First-principles data

We ran DFT-PBEsol on the band of the O-H stretch of OH bonded to Ga (one mode per cell) at the reacting site after the step H2O(g) → OH* + H* (at two bonded surface atoms (bare Ga and bare N)) on clean GaN(10-10) (1.3 nm² cell) (remark: the product may have lower forms) and found that its vibrational frequency in the harmonic approximation is 3618 cm-1.